Rh2PdPtO4 [P2/m] / r²SCAN / electronic density of states near the Fermi level (within about 0.4 eV): 0.168 states/eV per atom / ΔH_mix relative to RhPdO2 (R-3m) and RhPtO2 (R-3m): -0.036 meV atom⁻¹